With ωB97X-D3(BJ), we obtain for the homogeneous gas reaction MoBr4 + SiH2 → Mo(SiH2Br)Br3 (bond insertion) a bond length r(Mo–Br) (reactant 1, reacting bond) of 2.36 Å, a MBO of the reacting Mo–Br bond in reactant 1 of 1.17 and a Hirshfeld charge of Mo in the first reactant of 0.49 e.